Calculated properties

gaseous B(NHMe)3, name: tris(methylamino)borane by binary-encounter-Bethe (BEB) theory on G0W0 levels//ωB97X-D3(BJ) (remark: this method missed its lab check) -> peak total electron-impact ionization cross section 19.2 Å²
reaction Rh(C2H4)2(Cp)* → Rh(cyclo[CCHCHCHCH])(C2H4)2* + H* on Rh(211) precovered with 7.9 NH per nm², 1.78 nm² of surface per periodic cell by rev-vdW-DF2 (remark: this method missed its lab check on clean surfaces' barriers) -> activation barrier from the adsorbed reactant 0.92 eV, energy of the transition state relative to the gas-phase reactant 0.06 eV
clean tungsten (110) surface, ordered monolayer of the amine C6H7N (R-NH2 → RNH2*, R = phenyl) by r2SCAN+rVV10 on rev-vdW-DF2 geometries (remark: not checked against measurements; a small difference, which magnifies errors; at one density or more, a ring has leant over, and binds through its carbons) -> reaction energy per added molecule (on going from 3.54 to 4.04 per nm², negative if favourable) 0.5 eV
gas-phase dissociation FeCp(NH2) → FeCp + NH2 by CCSD(T)//ωB97X-D3(BJ) (remark: not checked against measurements; a ground state's spin is unsure) -> bond dissociation energy at 0 K 3.68 eV